DFT results

compound & space group & method & magnetisation [T] & spin polarisation at Fermi level [%] \\
\hline
CrCo2Ni5 & Pbam, #55 & r2SCAN & 0.47 & -64 \\